- Ta0.5Sc0.5B2 in P6/mmm, substitutionally disordered alloy: DFT (r2SCAN) average Ta–B bond length 2.46 Å, average Sc–B bond length 2.47 Å